Calculated properties

LDA gives Ni substituting for Cu in theta-Al2Cu [I4/mcm] (1 in 8) a substitution energy E_sub of -0.97 eV.
PET-MAD-S 1.6 (machine-learned potential) predicts that a germanium-for-antimony substitution (GeSb) (next to 8 Cu and 4 Ni) in Ni3Cu3Sb2 [P-4m2, No. 115] (1/8 substitution) has a substitution energy E_sub of -0.34 eV.
PBEsol gives a phosphorus-for-silicon substitution (PSi) (site 6 of 8) in Ge3Si4 [Imm2, No. 44] (1/16 substitution) a substitution energy E_sub of 0.23 eV.
PBE gives a platinum-for-silver substitution (PtAg) in Heusler LiAg2Sn (1/16 substitution) a substitution energy E_sub of -0.73 eV.
PET-OMat-S (machine-learned potential) predicts that an aluminum substitutional (AlFe) in Fe [I4/mmm, No. 139] (1/32 substitution) (remark: doubtful: it relaxed to a cell whose proportions differ from the given one's by over 8%) has a substitution energy E_sub of -0.67 eV.
r2SCAN+rVV10 gives Ta substituting for Ti (site 1 of 2) in HfZrTi2O8 [Imm2] (1 in 6) (remark: doubtful: it includes the strain energy of another functional's geometry) a substitution energy E_sub of 0.94 eV.
PBE predicts that a silicon-for-gallium substitution (SiGa) in Ga4AsN3 [P-43m, No. 215] (1/16 substitution) (remark: doubtful: it includes the strain energy of another functional's geometry) has a substitution energy E_sub of -0.92 eV.
r2SCAN+rVV10 gives a zinc-for-indium substitution (ZnIn) in InTe [P63/mmc, No. 194] (1/16 substitution) (remark: doubtful: it includes the strain energy of another functional's geometry) a substitution energy E_sub of 0.53 eV.
rVV10 predicts that an arsenic-for-tellurium substitution (AsTe) (site 4 of 5) in ordered W0.5Mo0.5Te1.25S0.25Se0.5 [Cm, No. 8] (1/10 substitution) has a substitution energy E_sub of 0.52 eV.
PBE gives a tin-for-bismuth substitution (SnBi) in Li2NbBiO6 [R-3, No. 148] (1/4 substitution) a substitution energy E_sub of -0.77 eV.
PET-OMat-S (machine-learned potential) predicts that a nitrogen-for-carbon substitution (NC) in NbWAlC [P-6m2, No. 187] (1/8 substitution) has a substitution energy E_sub of -0.16 eV.
PBEsol gives a mercury-for-magnesium substitution (HgMg) in Mg2Al5 [I4/mmm, No. 139] (1/10 substitution) a substitution energy E_sub of -0.06 eV.
PBEsol predicts that Cu substituting for Mg (site 3 of 3) in LiMg7 [P-6m2] (under +0.5% of biaxial strain in the (0001) plane, 1 in 21) has a substitution energy E_sub of 0.40 eV.
vdW-DF-C09 predicts that Nb substituting for Mo in WMoSSe3 [P3m1] (1 in 4) (remark: doubtful: it includes the strain energy of another functional's geometry) has a substitution energy E_sub of -0.77 eV.
PBE gives a chlorine-for-oxygen substitution (ClO) (site 2 of 6) in MgZn5O6 [P3m1, No. 156] (1/18 substitution) (remark: doubtful: it includes the strain energy of another functional's geometry) a substitution energy E_sub of 2.00 eV.
PBEsol gives a nitrogen-for-oxygen substitution (NO) (site 2 of 3) in SrLaAlO4 [I4mm, No. 107] (1/20 substitution) a substitution energy E_sub of 5.60 eV.
PET-OMat-S (machine-learned potential) predicts that a zinc-for-copper substitution (ZnCu) in AgCuAl6 [Pmmm, No. 47] (1/4 substitution) has a substitution energy E_sub of 0.33 eV.
PBE gives Nb substituting for Ti in TiFeSb [F-43m] (1 in 8) a substitution energy E_sub of 0.18 eV.
PET-OMat-S (machine-learned potential) gives a cadmium-for-gallium substitution (CdGa) in ordered LiGa0.5Al0.5O2 [C2/m, No. 12] (1/4 substitution) a substitution energy E_sub of 4.45 eV.
PBE gives a magnesium-for-silicon substitution (MgSi) (site 6 of 8) in ordered Ge0.2Si0.8 [Cm, No. 8] (1/24 substitution) a substitution energy E_sub of 2.03 eV.
rev-vdW-DF2 gives an antimony-for-selenium substitution (SbSe) (next to 3 Cr) in CrPtSe4 [P-3m1, No. 164] (1/16 substitution) a substitution energy E_sub of 0.87 eV.
PBEsol predicts that an arsenic-for-nitrogen substitution (AsN) in TiN (1/16 substitution) has a substitution energy E_sub of 5.95 eV.
MACE-MPA-0 (machine-learned potential) predicts that a bismuth-for-platinum substitution (BiPt) in CdPtF6 [R-3, No. 148] (1/4 substitution) has a substitution energy E_sub of -3.65 eV.
RPBE gives a tin-for-aluminum substitution (SnAl) (site 1 of 2) in Hg3Al2S6 [R3, No. 146] (1/6 substitution) (remark: doubtful: it includes the strain energy of another functional's geometry) a substitution energy E_sub of 2.12 eV.